Calculated properties

r2SCAN gives CaMgAgGa$_2$ [I-4m2] a Ga quadrupolar coupling magnitude of 18.1 MHz and a highest nuclear quadrupole resonance frequency of gallium of 9.46 MHz.
r2SCAN gives Li$_2$GeSeS$_2$ [Cmc2$_1$] a Ge quadrupolar coupling magnitude of 42.7 MHz, a highest nuclear quadrupole resonance frequency of germanium of 6.75 MHz, a principal EFG component V$_{zz}$ at the Se site of -37.3 ×10²¹ V/m², an EFG asymmetry (Se) of 0.62, a principal EFG component V$_{zz}$ at the S site of 17.0 ×10²¹ V/m² and an EFG asymmetry (S) of 0.03.
r2SCAN gives KTi₂V₃O₁₂ [R-3c, rhombohedral] a Ti quadrupolar coupling magnitude of 2.98 MHz, a highest nuclear quadrupole resonance frequency of titanium of 0.638 MHz, a principal EFG component V$_{zz}$ at the V site of -0.25 ×10²¹ V/m², an EFG asymmetry (V) of 0.62, a V quadrupolar coupling magnitude of 0.320 MHz and a highest nuclear quadrupole resonance frequency of vanadium of 0.066 MHz.
r²SCAN+rVV10 predicts that KNbO(SeO$_3$)$_2$ [Cmc2$_1$] has a Nb quadrupolar coupling magnitude of 56.3 MHz, a highest nuclear quadrupole resonance frequency of niobium of 9.37 MHz, a principal EFG component V$_{zz}$ at the Se site of -40.0 ×10²¹ V/m² and an EFG asymmetry (Se) of 0.37.
r2SCAN predicts that MnFe$_3$Al$_2$ [Cmmm] has an Al quadrupolar coupling magnitude of 3.33 MHz and a highest nuclear quadrupole resonance frequency of aluminum of 0.998 MHz.
r²SCAN+rVV10 predicts that KMnPSe$_5$ [C2/m] has a Mn quadrupolar coupling magnitude of 13.0 MHz, a highest nuclear quadrupole resonance frequency of manganese of 3.65 MHz, a principal EFG component V$_{zz}$ at the P site of 2.31 ×10²¹ V/m² and an EFG asymmetry (P) of 0.45.
r2SCAN gives Zr$_4$CuAl [P4/mcc] a Cu quadrupolar coupling magnitude of 8.31 MHz, a highest nuclear quadrupole resonance frequency of copper of 4.16 MHz, a principal EFG component V$_{zz}$ at the Al site of 1.00 ×10²¹ V/m², an EFG asymmetry (Al) of 0.00, an Al quadrupolar coupling magnitude of 3.54 MHz and a highest nuclear quadrupole resonance frequency of aluminum of 1.06 MHz.
r2SCAN predicts that VFe$_4$Co [P4/mmm] has a Co quadrupolar coupling magnitude of 8.74 MHz and a highest nuclear quadrupole resonance frequency of cobalt of 1.87 MHz.
r2SCAN predicts that Dy$_2$Ni$_2$In [Cmmm] has an In quadrupolar coupling magnitude of 233 MHz and a highest nuclear quadrupole resonance frequency of indium of 38.6 MHz.
r2SCAN predicts that Mg30ZnNbO32 [P4/mmm] has a Nb quadrupolar coupling magnitude of 4.89 MHz and a highest nuclear quadrupole resonance frequency of niobium of 0.814 MHz.
r2SCAN gives Sc$_4$GaN$_2$S [P-6m2] a N quadrupolar coupling magnitude of 0.078 MHz, a highest nuclear quadrupole resonance frequency of nitrogen of 0.058 MHz, a principal EFG component V$_{zz}$ at the S site of 3.51 ×10²¹ V/m², an EFG asymmetry (S) of 0.00, a S quadrupolar coupling magnitude of 5.90 MHz and a highest nuclear quadrupole resonance frequency of sulfur of 2.95 MHz.
r²SCAN+U+rVV10 predicts that MnHCl$_3$ [P-1] has a H quadrupolar coupling magnitude of 0.126 MHz and a highest nuclear quadrupole resonance frequency of hydrogen of 0.095 MHz.